formula; symmetry; system; theory; remark; average electron effective mass [m₀]
CdSn3O4; P4mm; on the lattice of MgSn3O4; LDA; doubtful: the gap is so narrow that the bands may be inverted; 0.82
Ge3Cl8; P21/c; +1.6% strain along [010], no Poisson relaxation; rev-vdW-DF2; doubtful; 1.47
ThNa2F6; P-62m; -; GGA-PBEsol; doubtful; 7.37
SnSi3O8; Cmmm; -; GGA-PBEsol; -; 0.35